Computed values

[transition-state theory on rev-vdW-DF2//r²SCAN+rVV10] bare TiN(100), reaction MoCl5 → MoCl4* + Cl* at a full inhibitor layer of thiophene (bound by thiophene → C4H3S* + ½ H2; 3.9 per nm²), less one molecule per cell,, 1.78 nm² cell, gas at 10 Pa (remark: not checked against measurements; its electronic state is in doubt; with estimated vibrations): log10 of the site-normalized forward reaction rate in s⁻¹ at 400 °C, treating the reaction as irreversible = 4.1